DFT results

Compound, Case, Theory, Remark, Result
amorphous HfO2 with 6.7 OH per nm², "HfCl4 adsorbed on a full inhibitor layer of bis(dimethylamino)dimethylsilane (bound by SiMe2(NMe2)2 + H* → SiC4H12N* + C2H7N; 1.7 per nm²), 1.19 nm² cell, gas at 10 Pa", transition-state theory on ωB97M-V//r²SCAN+rVV10, not checked against measurements; one patch of a glass that a learned potential made; with estimated vibrations, "log₁₀ of the equilibrium fractional surface coverage of the undissociated molecule at 250 °C, reactions excluded 0.0"
"methylated a-SiO2 slab modeling SiOCH, bearing 2.8 Si-CH3 groups and 1.4 OH groups per nm²", "bis(cyclopentadienyl)ruthenium adsorbed on a full inhibitor layer of (dimethylamino)trimethylsilane (bound by SiMe3(NMe2) + H* → SiC3H9* + C2H7N; 0.7 per nm²), in-plane cell area 1.45 nm², pressure of the gas 10 Pa", transition-state theory on rev-vdW-DF2//r²SCAN+rVV10, not checked against measurements; one patch of a glass that a learned potential made; the slab may have a lower form; with estimated vibrations, "log₁₀ of the equilibrium fractional surface coverage of the undissociated molecule at 250 °C, reactions excluded -7.8"
bare Cu(111), "SiH2I2 adsorbed on a full inhibitor layer of butanethiol (bound by BuSH → C4H9S* + ½ H2; 6.1 per nm²), less one molecule per cell,, 1.48 nm² cell, gas at 10 Pa", transition-state theory on optB88-vdW//r²SCAN+rVV10, not checked against measurements; with estimated vibrations, "log₁₀ of the equilibrium fractional surface coverage of the undissociated molecule at 400 °C, reactions excluded -7.1"
bare Co(0001), "MoO2Cl2 adsorbed on a full inhibitor layer of butanethiol (bound by BuSH → C4H9S* + ½ H2; 6.1 per nm²), less one molecule per cell,, 1.47 nm² cell, gas at 10 Pa", transition-state theory on rev-vdW-DF2//r²SCAN+rVV10, not checked against measurements; with estimated vibrations, "log₁₀ of the equilibrium fractional surface coverage of the undissociated molecule at 400 °C, reactions excluded -1.2"
amorphous Al2O3 with 7.2 OH per nm², "1,3-dimethylimidazol-2-ylidene adsorbed, 1.11 nm² cell, gas at 10 Pa", transition-state theory on r²SCAN+rVV10, not checked against measurements; one patch of a glass that a learned potential made; the slab has a lower form, "log₁₀ of the equilibrium fractional surface coverage of the undissociated molecule at 250 °C, reactions excluded 0.0"
clean TiN(100) surface, "RuO4 adsorbed on a full inhibitor layer of pyridine (bound by pyridine → C5H4N* + ½ H2; 4.5 per nm²), in-plane cell area 1.78 nm², pressure of the gas 10 Pa", transition-state theory on rev-vdW-DF2//r²SCAN+rVV10, "not checked against measurements; its electronic state is in doubt; the adsorbed precursor is ionized, so this holds only at about one per cell; with estimated vibrations", "log₁₀ of the equilibrium fractional surface coverage of the undissociated molecule at 250 °C, reactions excluded 0.0"
amorphous Si3N4 surface with 4.3 NH2 nm⁻² and 4.3 NH nm⁻², "tricarbonyl(trimethylenemethane)ruthenium adsorbed on a full inhibitor layer of methanesulfonic acid (bound by MeSO3H + NH2* → CH3SO3* + NH3; 3.4 per nm²), less one molecule per cell,, in-plane cell area 1.16 nm², pressure of the gas 10 Pa", transition-state theory on r²SCAN+rVV10, not checked against measurements; one patch of a glass that a learned potential made; the slab has a lower form; with estimated vibrations, "log₁₀ of the equilibrium fractional surface coverage of the undissociated molecule at 250 °C, reactions excluded -8.0"
W(110) (clean surface), "bis(tert-butylimido)bis(dimethylamido)molybdenum adsorbed on a full inhibitor layer of pyridine (bound by pyridine → C5H4N* + ½ H2; 4.7 per nm²), less one molecule per cell,, in-plane cell area 1.48 nm², pressure of the gas 10 Pa", transition-state theory on r²SCAN+rVV10, not checked against measurements; with estimated vibrations, "log₁₀ of the equilibrium fractional surface coverage of the undissociated molecule at 250 °C, reactions excluded -4.9"
Ru(0001) (clean surface), "(cyclopentadienyl)tris(dimethylamido)hafnium adsorbed on a full inhibitor layer of butylamine (bound by BuNH2 → C4H10N* + ½ H2; 2.5 per nm²), less one molecule per cell,, in-plane cell area 1.57 nm², pressure of the gas 10 Pa", transition-state theory on r²SCAN+rVV10, not checked against measurements; with estimated vibrations, "log₁₀ of the equilibrium fractional surface coverage of the undissociated molecule at 250 °C, reactions excluded -0.2"
"amorphous WO3 slab with a surface OH density of 4.1 per nm², modeling the native oxide on tungsten", "HfCl4 adsorbed, in-plane cell area 1.46 nm², pressure of the gas 10 Pa", transition-state theory on ωB97M-V//r²SCAN+rVV10, not checked against measurements; one patch of a glass that a learned potential made, "log₁₀ of the equilibrium fractional surface coverage of the undissociated molecule at 250 °C, reactions excluded -2.0"
bare Mo(110), "H2 adsorbed on a full inhibitor layer of diethyl sulfide (bound by Et2S → C2H5S* + C2H5*; 2.6 per nm²), 1.54 nm² cell, gas at 10 Pa", transition-state theory on r²SCAN+rVV10, this method missed its lab check on layers' densities and losses; the reference surface relaxed to a lower form, "log₁₀ of the equilibrium fractional surface coverage of the undissociated molecule at 250 °C, reactions excluded -7.0"
non-crystalline Ta2O5 with 4.7 surface OH groups per square nanometer, "bis(ethylcyclopentadienyl)ruthenium adsorbed on a full inhibitor layer of butanethiol (bound by BuSH + OH* → C4H9S* + H2O; 3.1 per nm²), in-plane cell area 1.27 nm², pressure of the gas 10 Pa", transition-state theory on optB88-vdW//r²SCAN+rVV10, not checked against measurements; one patch of a glass that a learned potential made; the slab has a lower form; with estimated vibrations, "log₁₀ of the equilibrium fractional surface coverage of the undissociated molecule at 250 °C, reactions excluded -4.9"
"Cu2O(100) with a bridging OH density of 5.6 nm⁻², as a model of the native oxide on Cu", "MoOF4 adsorbed, in-plane cell area 1.43 nm², pressure of the gas 10 Pa", transition-state theory on optB88-vdW//r²SCAN+rVV10, not checked against measurements; an electron probably moves on adsorption, "log₁₀ of the equilibrium fractional surface coverage of the undissociated molecule at 250 °C, reactions excluded -0.1"
amorphous MoO3 with 4.1 OH per nm² (a model of molybdenum's native oxide), "tricarbonyl(trimethylenemethane)ruthenium adsorbed, 1.46 nm² cell, gas at 10 Pa", transition-state theory on optB88-vdW//r²SCAN+rVV10, not checked against measurements; one patch of a glass that a learned potential made, "log₁₀ of the equilibrium fractional surface coverage of the undissociated molecule at 250 °C, reactions excluded -5.4"
"bare cubic TaN(100), distorted", "MoO2Cl2 adsorbed, in-plane cell area 1.54 nm², pressure of the gas 10 Pa", transition-state theory on r²SCAN+rVV10, not checked against measurements; the ideal slab's distortion is peculiar to this cell, "log₁₀ of the equilibrium fractional surface coverage of the undissociated molecule at 250 °C, reactions excluded 0.0"
"hydroxylated monoclinic ZrO2(-111), with 4.5 bridging OH per nm²", "(cyclopentadienyl)tris(dimethylamido)hafnium adsorbed, 1.33 nm² cell, gas at 10 Pa", transition-state theory on rev-vdW-DF2//r²SCAN+rVV10, "not checked against measurements; a lower, reacted state exists; includes a rearrangement of the surface", "log₁₀ of the equilibrium fractional surface coverage of the undissociated molecule at 250 °C, reactions excluded -11.7"
"dimerized (100) face of Si0.5Ge0.5 (2×1 reconstruction, every dimer atom singly H-terminated)", "tetrakis(dimethylamido)hafnium adsorbed, in-plane cell area 1.22 nm², pressure of the gas 10 Pa", transition-state theory on ωB97M-V//r²SCAN+rVV10, not checked against measurements; one random arrangement of the alloy, "log₁₀ of the equilibrium fractional surface coverage of the undissociated molecule at 250 °C, reactions excluded -8.0"
"disordered RuO2 layer on Ru(0001), with 3.8 OH per nm² (a model of ruthenium's native oxide)", "HfCl4 adsorbed on a full inhibitor layer of acetic acid (bound by AcOH + OH* → C2H3O2* + H2O; 3.8 per nm²), in-plane cell area 1.57 nm², pressure of the gas 10 Pa", transition-state theory on rev-vdW-DF2//r²SCAN+rVV10, not checked against measurements; its electronic state is in doubt; one patch of a glass that a learned potential made; with estimated vibrations, "log₁₀ of the equilibrium fractional surface coverage of the undissociated molecule at 250 °C, reactions excluded -0.3"
H-passivated Si(110) with a single H bonded to every outermost Si atom, "PH3 adsorbed, in-plane cell area 1.25 nm², pressure of the gas 10 Pa", transition-state theory on ωB97M-V//r²SCAN+rVV10, not checked against measurements, "log₁₀ of the equilibrium fractional surface coverage of the undissociated molecule at 250 °C, reactions excluded -8.1"